Simulation summary

r2SCAN gives a (0 0 1) slab of Mo₅Ge₃ in #140 a surface formation energy of 1.85 J m⁻². r2SCAN+U predicts that the (021) surface of MgMnP2O7 in C2 has a surface formation energy of 1.00 J m⁻².